According to DFT (PBEsol), rhombohedral silver aluminium sulfide in No. 160 has a median optical transition energy E_med of 5.550 eV. At the r2SCAN+rVV10 level, orthorhombic magnesium sesquicarbide in No. 58 (at 3 GPa) shows a median optical transition energy E_med of 5.151 eV.